## ScRuRh₂B [#123]
DFT (r2SCAN) results
cell parameter a: 4.071 angstrom
c-axis length: 4.130 angstrom
density: 8.800 g/cc
average distance from each atom to its closest neighbor: 2.210 angstrom

## ScZrAuZn [#99]
DFT-PBEsol results
θD^el: 228.0 K

## ZrReSe₃Te [#156], at 4 GPa
r2SCAN+rVV10 results
cell parameter a: 3.516 angstrom
c-axis length: 12.50 angstrom
density: 7.964 g/cc
average distance from each atom to its closest neighbor: 2.615 angstrom
mean distance between the rhenium site and the 6 closest atoms: 2.527 angstrom

## ZrTe2S [P21/m]
DFT (LDA) results
electronic density of states near the Fermi level (within about 0.4 eV): 0.214 states/eV per atom

## Ta2W2Cu [I4/mmm]
hybrid DFT (HSE06) results
V/N: 16.0 Å³ per atom

## RbBe₄As₃ [#123]
hybrid DFT (HSE06) results
calculated energy gap: 1.09 eV

## In3VO4 [Imm2]
DFT (LDA) results
V/N: 17.0 Å³ per atom

## KB₂BiO₆ [#148]
DFT (LDA) results
mean electronic dielectric constant ε∞: 3.808
mean long-wavelength refractive index: 1.952
ne − no: -0.472

## CuInC4N4 [P-43m]
hybrid DFT (HSE06) results
remark: doubtful: it includes the strain energy of another functional's geometry
formation enthalpy: 0.40 eV per atom

## Sn₂Ge₄SiC [#42]
DFT-PBEsol results
remark: without LO-TO splitting
maximum zone-center phonon frequency (no LO-TO splitting): 548 cm-1

## CuCNTe [#160]
G0W0+BSE results
refractive index n at 589 nm with electron-hole interaction: 2.436

## CdSbP [#5], +1.5% uniaxial strain along [100]
hybrid DFT (HSE06) results
V/N: 27.1 Å³ per atom